Computed values

When chlorine incorporated in place of oxygen in an amorphous In-Zn-O network (In-to-Zn ratio of 1 to 2) (O site, d(O–Zn) = 1.95, 2.03 Å and d(O–In) = 2.12, 2.51 Å in the defect-free cell, EF = E_CBM, chemical potentials from ½Cl2 and ½O2) is calculated with HISS (remark: a learned potential made the glass; not checked against measurements; one site in one model; includes a lasting rearrangement of the glass), the formation energy at charge -1 is 2.45 eV.

We ran RPBE//rev-vdW-DF2 on adsorbed PF on Si-terminated CoSi2(111) (remark: the same calculation in rev-vdW-DF2 missed its lab check) and found that its formation energy E_f with respect to gaseous HF, PH3 and H2 is -0.54 eV.

We ran rev-vdW-DF2 on CH3NCH2CHN(CH2)CH3 adsorbed on Ni/Si-terminated NiSi(111) (remark: this method missed its lab check) and found that its formation energy E_f with respect to gaseous CH4, NH3 and H2 is 3.64 eV.

We ran RPBE//rev-vdW-DF2 on CH2CHCH2 adsorbed on the Mo(110) surface precovered with 10.7 × 10^14 O atoms/cm² (supercell area of 1.12 nm²) (remark: the same calculation in rev-vdW-DF2 missed its lab check on clean surfaces; the layer rearranges into a higher form than its reference, and a lower one may exist; the layer has a lower arrangement that the search missed) and found that its reaction energy of formation from gaseous CH4 and gaseous H2 is 3.27 eV and its change in E_ads with respect to the pristine surface (positive = less strongly bound) is 0.85 eV.

When CCHC(CC)CHCHCC adsorbed on the Ru(0001) surface precovered with 7.9 × 10^14 O atoms/cm² (supercell area of 1.02 nm²) is calculated with optB88-vdW//rev-vdW-DF2 (remark: the same calculation in rev-vdW-DF2 missed its lab check on clean surfaces), the reaction energy of formation from gaseous CH4 and gaseous H2 is 13.19 eV and the change in E_ads with respect to the pristine surface (positive = less strongly bound) is 2.98 eV.

We ran r²SCAN+rVV10 on an S vacancy near the interface of a-Al2O3 on ML MoS2 (1.5 Å into the monolayer MoS2 from interface 2, at a site bonded to 3 Mo, Fermi level at the VBM of monolayer MoS2, against orthorhombic S8) (remark: one site in one model; a nearby site is lower; a lower state of another sort isn't counted; a broken-symmetry spin state; not checked against measurements) and found that its formation energy of the defect with charge q = -1 is 4.33 eV.

We ran RPBE//rev-vdW-DF2 on ring-C5 adsorbed on Ir(211) (ring-C5: a ring of bare carbon atoms) (remark: the same calculation in rev-vdW-DF2 missed its lab check) and found that its reaction energy of formation from gaseous CH4 and gaseous H2 is 10.66 eV.

We ran optB88-vdW//rev-vdW-DF2 on CH2CH2CHC on Rh(211) (remark: the same calculation in rev-vdW-DF2 missed its lab check) and found that its reaction energy of formation from gaseous CH4 and gaseous H2 is 3.00 eV.

When HCO adspecies on the Si termination of tetragonal MoSi2(112) is calculated with optB88-vdW//rev-vdW-DF2 (remark: the same calculation in rev-vdW-DF2 missed its lab check), the formation energy E_f with respect to gaseous CH4, H2O and H2 is 1.23 eV.

When Ni(CH2CHCH2)Cp adsorbed on Ni(111) is calculated with rev-vdW-DF2 (remark: this method missed its lab check), the formation energy (against Ni(CH2CHCH2)Cp(g)) is -1.08 eV and the formation energy relative to Ni(s), CH4(g) and H2(g) is 8.73 eV.

We ran RPBE//rev-vdW-DF2 on an adsorbed O atom on the Si-terminated PtSi(011) surface (axes b < a < c) (remark: the same calculation in rev-vdW-DF2 missed its lab check; the surface itself rearranges) and found that its reaction energy of formation from gaseous H2O and gaseous H2 is -0.14 eV.

We ran optB88-vdW//rev-vdW-DF2 on SiCl2OC(CH3)(CHC(CH3)(O))* on mixed Co/Si-terminated CoSi(100) (remark: the same calculation in rev-vdW-DF2 missed its lab check) and found that its E_form relative to CH4, H2O, SiH4, HCl and H2 gases is 0.11 eV.